PBE0 gives Gd$_{2}$LaYO$_{6}$ (space group P3m1) (superlattice, 1/1 stacking) a largest local magnetic moment (spin contribution) of 6.845 μ_B.